crystal, space group, system, theory, unpaired electrons (charge +1), unpaired electrons (charge 0)
alpha-quartz germanium dioxide, P3121, tin at the germanium position, r2SCAN, 1, 0.0